Formula  System  Theory  Remark  Highest occupied energy level in the top half of the slab with respect to vacuum [eV]  Lowest unoccupied state in the upper half of the slab, referenced to the vacuum level [eV]
GaN(0001) with 3.8 × 10¹⁴ HCl/cm² adsorbed on an initial termination of 75% Ga–NH2 and 25% Ga–NH3  1.05 nm² cell  r2SCAN+rVV10  a rebuilt layer, which a real surface needn't reach; the polar slab has an unscreened field  -6.34  -3.05
initially bare β-Si3N4(10-10) surface at an adsorbed H coverage of 4.5 nm⁻²  1.32 nm² cell  r2SCAN+rVV10  a rebuilt layer, which a real surface needn't reach  -5.22  -2.20
α-quartz SiO2(0001) after exchange of 1.4 O/nm² for Cl at a Cl:O ratio of 2:1, starting from the bare siloxane termination  1.44 nm² cell  r2SCAN+rVV10  a rebuilt layer, which a real surface needn't reach  -8.63  -2.30
tetragonal SrTiO3(001) with SrO termination, initially bare, after uptake of 2.5 HF/nm²  1.21 nm² cell  HSE06//r2SCAN+rVV10  -  -6.37  -2.63